DFT results

phosphorus substituting for silicon at the (211) twin boundary in C11b MoSi2, solute at the most compressed Si site of the GB, 1 atom per 0.85 nm² | DFT (r2SCAN) (remark: not checked against measurements) | ΔE_seg from a substitutional site in bulk MoSi2 (negative = attractive) -0.29 eV